Simulation summary

Task: estimate the PBEsol result for a (110) slab of CoNi₃Sc₄ [P4/mmm, tetragonal] (4.4 Å film).
Answer: work function 3.34 eV

Task: estimate the HSE06 result for GaMgNiSr [R3m, rhombohedral].
Answer: calculated band gap 0.00 eV

Task: estimate the MS-PBEl result for B₂GeMnO₆ [R3̄, rhombohedral].
Answer: largest spin moment on one atom 4.597 μB

Q: What does r²SCAN give for a neutral nitrogen vacancy defect (Vac_N) (next to 1 B) in BGa₂N₃ [Imm2, orthorhombic] (30-atom cell) (remark: doubtful: two programs disagree under PBEsol)?
A: The calculated widest gap near the Fermi level is 2.023 eV.

Q: What does r²SCAN give for Ag substituting for Cd (site 2 of 2) in CdZn3O4 [Pm] (1 in 4)?
A: The lattice constant a is 5.748 Å, the lattice constant b is 3.282 Å, the lattice constant c is 10.82 Å, the mean distance from the doped site to its 4 nearest neighbours is 2.211 Å and the change in volume per atom is -0.442 %.

Task: estimate the HSE06 result for Sn substituting for Cu in CaCuO2 [P4/mmm] (8.33% Sn).
Answer: density of states within about 0.4 eV of the Fermi level 0.095 states/eV per atom

Q: What does r²SCAN give for Ge substituting for Al (site 1 of 2) in Ga3Al2BAs6 [P3m1] (1 in 6)?
A: The substitution energy is 2.02 eV.

Task: estimate the HSE06 result for a neutral native aluminum interstitial (Alᵢ) in Al₃GaIn₄N₈ [Pm, monoclinic] (32-atom cell, from the pure elements) (remark: doubtful: it includes the strain energy of another functional's geometry).
Answer: formation energy 4.21 eV

Q: What does MACE-MPA-0 (machine-learned potential) give for Co₂MgP₂ [Fmmm, orthorhombic]?
A: The bulk modulus is 136 GPa.

Task: estimate the PBEsol result for Ba₃Cu₂O₁₄Si₄Sr [Cm, monoclinic].
Answer: longitudinal speed of sound in a polycrystal 5.660 km/s, transverse speed of sound in a polycrystal 3.003 km/s and elastic Debye temperature 407.9 K

Q: What does r²SCAN give for Au₂InZr₃ [P4/mmm, tetragonal]?
A: The density of states within about 0.4 eV of the Fermi level is 0.859 states/eV per atom.

Q: What does PBEsol give for a substitutional palladium impurity at the zirconium site (Pd_Zr) (4-fold site) in GeO₈Zr₃ [I4̄2m, tetragonal] (1 in 12)?
A: The substitution energy is 10.61 eV.

Task: estimate the rev-vdW-DF2 result for LaNi₂ScSn₂ [C2/m, monoclinic].
Answer: density of states within about 0.4 eV of the Fermi level 0.626 states/eV per atom

Task: estimate the HSE06 result for CrTe3Se8 [P-3m1].
Answer: largest spin moment on one atom 3.047 μB

Q: What does SCAN give for a substitutional vanadium impurity at the selenium site in Li₄O₅Se [C2/c, monoclinic] (1 in 4)?
A: The calculated widest gap near the Fermi level is 2.368 eV and the calculated gap between filled and empty levels is 0.617 eV.

Q: What does HISS give for a 2D form of Au₂F₈Sn [P1̄, triclinic] (1 layer)?
A: The electron affinity is 6.88 eV.

Q: What does r²SCAN give for the (010) surface of Ru3Pt2Ni [Cm] (5.4 Å film) (remark: doubtful)?
A: The work function is 4.72 eV.

Q: What does DD-PBE0 give for a substitutional tin impurity at the tellurium site (Sn_Te) in beta-O₃Te (1 in 8)?
A: The calculated gap between filled and empty levels is 0.000 eV, the net spin moment of the cell is 2 μB and the largest spin moment on one atom is 0.204 μB.

Q: What does HSE06 give for a neutral aluminum-on-copper antisite defect (Al_Cu) (next to 6 Al and 4 Cu) in Al₇Cu₅Zr [C2, monoclinic] (26-atom cell, from the pure elements) (remark: doubtful: it includes the strain energy of another functional's geometry)?
A: The formation energy is 0.77 eV.

Q: What does r²SCAN give for a substitutional zirconium impurity at the tantalum site (Zr_Ta) in Mo₃Nb₂Ta [Cmm2, orthorhombic] (1 in 4)?
A: The lattice constant a is 3.213 Å, the lattice constant b is 4.656 Å, the lattice constant c is 13.51 Å, the mean distance from the doped site to its 8 nearest neighbours is 2.813 Å and the change in volume per atom is 0.827 %.

Task: estimate the r2SCAN+D3(BJ) result for a substitutional lanthanum impurity at the niobium site (La_Nb) (site 1 of 3) in NbSe₂ [P6̄m2, hexagonal] (1 in 12).
Answer: substitution energy 0.16 eV

Q: What does rVV10 give for B₃Fe₂Ru [R32, rhombohedral]?
A: The density of states within about 0.4 eV of the Fermi level is 0.480 states/eV per atom and the energy of mixing from RuB and FeB in the P-6m2 structure is 38.56 meV/atom.

Task: estimate the HSE06 result for a (112̄0) slab of Al₂BGaP₄ [P3m1, trigonal] (9.2 Å film).
Answer: surface energy 0.56 J/m²

Q: What does r²SCAN give for a substitutional strontium impurity at the barium site (Sr_Ba) in BaGaZn [P6₃/mmc, hexagonal] (1 in 8)?
A: The lattice constant a is 4.391 Å, the lattice constant c is 10.18 Å, the mean distance from the doped site to its 12 nearest neighbours is 3.554 Å and the change in volume per atom is -1.288 %.

Q: What does r2SCAN+D3(BJ)-ATM give for a (100) slab of ClIRb [P1̄, triclinic] (9.1 Å film)?
A: The calculated smallest direct gap is 2.221 eV.

Q: What does HSE06 give for BiIrY [P31m, trigonal]?
A: The density of states within about 0.4 eV of the Fermi level is 0.347 states/eV per atom.

Task: estimate the LDA result for a (100) slab of F₂Fe [C2/m, monoclinic] (7.7 Å film) (remark: not the ground state).
Answer: density of states within about 0.2 eV of the Fermi level 0.769 states/eV per atom, spin polarisation near the Fermi level -100 % and largest spin moment on one atom 3.621 μB

Q: What does r²SCAN give for a neutral barium vacancy defect (Vac_Ba) in Ba₂CaCr₂O₆ [I4/mmm, tetragonal] (44-atom cell)?
A: The net spin moment of the cell is 22 μB and the largest spin moment on one atom is 2.386 μB.

Q: What does r²SCAN give for the (110) surface of Rh2NiSn [Fm-3m] (8.6 Å film)?
A: The density of states within about 0.2 eV of the Fermi level is 0.730 states/eV per atom, the spin polarisation near the Fermi level is -46.53 % and the largest spin moment on one atom is 1.059 μB.

Q: What does GW (G0W0@r2SCAN) give for Al₆AsP₅ [C2, monoclinic]?
A: The calculated band gap is 2.42 eV.

Task: estimate the SevenNet-0 (machine-learned potential) result for Cr₂Pt₄Rh₃ [C2/m, monoclinic] (remark: not the ground state).
Answer: lowest optical phonon at the zone centre (negative if imaginary) 47.66 cm⁻¹

Q: What does HSE06 give for BaSrTe₂ [R3̄m, rhombohedral]?
A: The lattice constant a is 4.857 Å, the lattice constant c is 23.81 Å, the density is 4.918 g/cm³, the mean distance to the nearest neighbour is 3.407 Å and the shortest distance between two atoms is 3.378 Å.